Calculated properties

When the reaction N-H* + Hf(MeCp)2Me(OMe) → N-Hf(MeCp)2(OMe)* + CH4 (Hf(MeCp)2Me(OMe) = methoxo(methyl)bis(methylcyclopentadienyl)hafnium) on a-Si3N4 surface bearing 4.3 NH2 groups and 4.3 NH groups per nm² (10 Pa gas pressure, 1.16 nm² cell) is calculated with transition-state theory on r²SCAN+rVV10 (remark: this method missed its lab check on sticking probabilities; its edge-sharing tetrahedra may be unusually reactive; one patch of a glass that a learned potential made; the slab has a lower form; with estimated vibrations), the log10 of the net rate per site in s⁻¹ at 150 °C, ignoring competing reactions is -4.9, the log10 of the net rate per site in s⁻¹ at 250 °C, ignoring competing reactions is -4.8, the log10 of the net rate per site in s⁻¹ at 350 °C, ignoring competing reactions is -4.8 and the log10 of the net rate per site in s⁻¹ at 450 °C, ignoring competing reactions is -4.8.